Calculated properties

Compound & Space group & System & Theory & Remark & Substitution energy [eV] \\
\hline
trigonal WSnS4 (tungsten tin sulfide) & P-3m1 & Cl_S defect (site 3 of 4), site fraction 1/24 & GGA-PBEsol & doubtful: it includes the strain energy of another functional's geometry & 1.13 \\
monoclinic intermetallic MoAl4 & Cm & Ni_Al defect (site 2 of 7), site fraction 1/24 & r²SCAN & doubtful: it includes the strain energy of another functional's geometry & 1.46 \\
ZrPdAg & P4/nmm & W substituting for Zr, 1 in 8 & GGA-PBEsol & doubtful & 1.23 \\
Ta2GaC MAX phase & - & Mo_Ta defect, site fraction 1/16 & PET-OMat-S (machine-learned potential) & - & 0.68 \\
rhombohedral potassium metaniobate & - & Y_Nb defect, site fraction 1/7 & GGA-PBEsol & - & 2.90 \\
trigonal HfTiAsP & P-3m1 & Sb_As defect, site fraction 1/8 & HSE & - & 1.09 \\
Sb2S3 & P-1 & Pb substituting for Sb (site 3 of 4), 1 in 16 & r²SCAN+D3(BJ) & doubtful: the cells may differ in a second way, such as a distortion that only some of them made, so their differences needn't come from the stated change & 1.02 \\
Zr6PdSn2 & P31m & Sb substituting for Sn, 1 in 6 & GGA-PBEsol & - & -0.61 \\
tetragonal intermetallic TaRh & P4/nmm & Sn_Ta defect, site fraction 1/16 & HSE & doubtful: it includes the strain energy of another functional's geometry & 0.95 \\
SrMg2I6 (strontium magnesium iodide) & - & Br_I defect (next to 2 Mg and 1 Sr) in a sheet, site fraction 1/18 & GGA-PBEsol & - & -0.49 \\
trigonal V3Ag2SbS6 & P31m & Cl_S defect (3-fold site), site fraction 1/18 & HSE & - & -0.16 \\
rhombohedral InGaAs2 (indium gallium arsenide) & R-3m & B_Ga defect, site fraction 1/7 & HSE & doubtful: it includes the strain energy of another functional's geometry & 0.46 \\
trigonal Pd2AgS3 (palladium silver sulfide) & P-3m1 & Te_S defect, site fraction 1/18 & GGA-PBEsol & - & 0.34 \\
hexagonal intermetallic NbNi7 & P-6m2 & Au_Ni defect (site 3 of 3), site fraction 1/21 & r²SCAN & - & 0.49 \\
rhombohedral intermetallic LaPt4CuGa2 & R-3m & Zn_Ga defect, site fraction 1/8 & optB88-vdW & doubtful: it includes the strain energy of another functional's geometry & 0.42 \\
orthorhombic WMoS2Se2 & Pmn21 & Nb_W defect, site fraction 1/4 & r²SCAN+rVV10 & - & -0.95 \\